Simulation summary

Within DFT (r2SCAN), NiV6Sb [Pm-3] is found to have a density of electronic states at ε_F of 0.81 per eV per atom. MoCdTlF6 [P-31c] was studied in r2SCAN+U, where its effective mass of electrons equals 0.71 m0.